First-principles data

Compound; Symmetry; Case; Functional; Remark; Result
orthorhombic CoRh2Ni3Al6; Pmm2; -; AM05; -; atomic volume 12.2 Å^3/atom
Ruddlesden-Popper Ba2SnO4; -; -3% biaxial strain parallel to (110); DFT-PBEsol; without LO-TO splitting; highest Γ-point phonon frequency 629 cm-1